* gas-phase reaction Ba(OAc)2 → Ba(OAc) + OAc: PBE0-D3(BJ) (remark: not checked against measurements) bond dissociation enthalpy at 298 K 497.7 kJ/mol, ΔrS(298 K, 1 bar) 158 J/(mol K)
* the gas-phase reaction Ti(OMe)4(CO) → Ti(OMe)4 + CO: CCSD(T)//PBE0-D3(BJ) (remark: not checked against measurements; a ligand is only loosely held) bond dissociation enthalpy at 298 K 6.9 kJ/mol
* gas-phase reaction InMe2(vinyl) → InMe2 + vinyl: ωB97M-V//PBE0-D3(BJ) (remark: not checked against measurements) bond dissociation enthalpy at 298 K 304.0 kJ/mol, Gibbs free energy of reaction at 298 K and 1 bar 253 kJ/mol, Gibbs free energy of reaction at 500 K and 1 bar 218 kJ/mol, Gibbs free energy of reaction at 700 K and 1 bar 182 kJ/mol
* the gas-phase reaction ZrCp2I2 → ZrCp2I + I: PBE0-D3(BJ) (remark: not checked against measurements) bond dissociation enthalpy at 298 K 281.8 kJ/mol, ΔrS(298 K, 1 bar) 142 J/(mol K)
* the gas-phase reaction ZnCl2(py) → ZnCl2 + pyridine, py: pyridine: ωB97M(2)//PBE0-D3(BJ) (remark: not checked against measurements) bond dissociation enthalpy at 298 K 109.8 kJ/mol
* gas-phase reaction InMe2(NHtBu) → InMe2 + NHtBu: ωB97M(2)//PBE0-D3(BJ) (remark: not checked against measurements) bond dissociation enthalpy at 298 K 303.7 kJ/mol
* the gas-phase reaction MgCp2(OH2) → MgCp2 + H2O: r2SCAN-D4//PBE0-D3(BJ) (remark: not checked against measurements) bond dissociation enthalpy at 298 K 25.3 kJ/mol
* the gas-phase reaction HfCp(OtBu)3 → HfCp(OtBu)2 + OtBu: ωB97M(2)//PBE0-D3(BJ) (remark: not checked against measurements) bond dissociation enthalpy at 298 K 481.0 kJ/mol
* gas-phase reaction POCl3 → PCl3 + O: PBE0-D3(BJ) (remark: not checked against measurements) bond dissociation enthalpy at 298 K 503.5 kJ/mol, ΔrS(298 K, 1 bar) 148 J/(mol K)
* gas-phase reaction Mg(OSiMe3)2 → Mg(OSiMe3) + OSiMe3: PBE0-D3(BJ) (remark: not checked against measurements) bond dissociation enthalpy at 298 K 451.0 kJ/mol, ΔrS(298 K, 1 bar) 173 J/(mol K)
* gas-phase reaction GeH2(thf) → GeH2 + THF, thf: tetrahydrofuran: PBE0-D3(BJ) (remark: not checked against measurements) bond dissociation enthalpy at 298 K 75.7 kJ/mol, ΔrS(298 K, 1 bar) 134 J/(mol K)
* gas-phase reaction Co(mmp)3 → Co(mmp)2 + mmp, mmp: 1-methoxy-2-methyl-2-propoxo: ωB97M(2)//PBE0-D3(BJ) (remark: not checked against measurements; a ground state's spin is unsure) bond dissociation enthalpy at 298 K 197.6 kJ/mol
* gas-phase reaction Se(OMe)2 → Se(OMe) + OMe: PBE0-D3(BJ) (remark: not checked against measurements) bond dissociation enthalpy at 298 K 225.5 kJ/mol, ΔrS(298 K, 1 bar) 171 J/(mol K)
* gas-phase reaction Ru(CO)4(PF3) → Ru(CO)4 + PF3: r2SCAN-D4//PBE0-D3(BJ) (remark: this method missed its lab check) bond dissociation enthalpy at 298 K 149.9 kJ/mol
* gas-phase reaction InMe2(NHMe) → InMe2 + NHMe: CCSD(T)//PBE0-D3(BJ) (remark: not checked against measurements) bond dissociation enthalpy at 298 K 292.9 kJ/mol
* gas-phase reaction SeCl(OH) → SeCl + OH: ωB97M-V//PBE0-D3(BJ) (remark: not checked against measurements) bond dissociation enthalpy at 298 K 267.9 kJ/mol, Gibbs free energy of reaction at 298 K and 1 bar 229 kJ/mol, Gibbs free energy of reaction at 500 K and 1 bar 202 kJ/mol, Gibbs free energy of reaction at 700 K and 1 bar 175 kJ/mol